| formula | space group | system | theory | remark | result |
|---|---|---|---|---|---|
| clean monoclinic HfO$_2$(-111) surface | - | C atom (bonded to 3 H and Ga; C-Ga 1.96 Å) of intact adsorbed GaMe3, coverage 0.76 × 10¹⁴ cm⁻² | r²SCAN ΔSCF on r²SCAN+rVV10 geometries | not checked against measurements | C 1s core-electron binding energy shift (ΔCEBE) from C attached to 3 H and one Ga in gaseous Me3Ga -1.22 eV; initial-state part of the C 1s shift (relative to C bonded to 3 H and Ga in gaseous GaMe3) -0.25 eV; final-state (screening) part of the C 1s shift (relative to C bonded to 3 H and Ga in gaseous GaMe3) -0.97 eV |
| cubic cobalt disilicide (CoSi$_2$) | No. 225 | freestanding 1.84-nm-thick (111)-oriented thin film, 18-atomic-layer slab, Si-terminated on both sides, unrelaxed spacing of 0.77 Å to the subsurface Co layer, ordered N adlayer (8.2 atoms/nm²) on the top surface, T = 300 K, transport along [10-1], projected onto atomic spheres | r2SCAN meta-GGA | the adsorbed layer is unstable against desorbing as molecules | layer-resolved ballistic conductance fraction (layer 6 from the top, Si plane) 1.5 %; layer-resolved ballistic conductance fraction (layer 7 from the top, Si plane) 1.7 %; layer-resolved ballistic conductance fraction (layer 8 from the top, Co plane) 12.3 %; layer-resolved ballistic conductance fraction (layer 9 from the top, Si plane) 1.8 %; layer-resolved ballistic conductance fraction (layer 10 from the top, Si plane) 1.6 %; layer-resolved ballistic conductance fraction (layer 11 from the top, Co plane) 13.4 % |